[LMBJ] Ga1 Mg1 Sc1 Se2 Te2 [C2, #5]: directionally averaged hole effective mass (harmonic mean) = 0.943 mₑ
[PET-OMat-S (machine-learned potential)] Hf1 Pt4 Y1 Zn2 [P-6m2, #187]: bulk modulus K = 138 GPa
[HISS+SOC] HfZrTi2Si4 [Pm]: calculated energy gap = 0.00 eV
[DD-PBE0] Pb2 Se3 Zn1 [Cc, #9], lattice fixed to that of Cd2ZnSe3: calculated min. direct gap = 1.297 eV
[DFT-PBEsol] Co2 Fe2 Ni1 Pt1 [P4/mmm, #123]: ΔEf = 0.01 eV per atom
[optB86b-vdW] Hf5 In1 [P-62m, #189]: density of states N(E) averaged over approximately EF ± 0.2 eV = 0.677 states/eV per atom
[DFT-r2SCAN] Al5 Ge1 Ni4 Ta2 [I4/mmm, #139]: ΔEf = -0.45 eV per atom
[BEEF-vdW] Se6 V1 Zr2 [P-31m, #162]: total magnetic moment per atom = 0.12 Bohr magnetons per atom